Compound, Symmetry, Functional, Result
K2ZnSnTe4, "I-42m, no. 121", "strained cells' levels (r²SCAN, without spin-orbit coupling)", hole deformation potential Ξh 0.9 eV
α-Mg2V2O7, -, r²SCAN, elastic shear modulus 57 GPa; Young modulus 143 GPa
VCr8, I4/mmm, r²SCAN, average volume per atom 12.9 Å3/atom
PdTe4, Pmna, r²SCAN+rVV10, average volume per atom 28.2 Å3/atom